First-principles data

crystal & system & method & number of surviving N vacancies & number of surviving Si vacancies & number of surviving interstitials, off-site atoms and antisites & N_repl (same-species replacements) & final PKA distance d_final from its starting site [Å] \\
\hline
Si3N4 & recoiling N atom, β-Si3N4 structure, off the threefold axes, bonded to 3 Si, 182-atom cell at 0 K, kicked about 3° off [-1010], 55° from pointing at a bonded neighbour, on a line that passes 0.5 Å from the N atom 4.1 Å ahead, one trajectory after a recoil of 17.2 eV & r²SCAN molecular dynamics & 1 & 0.00 & 1 & 0.00 & 3.3 \\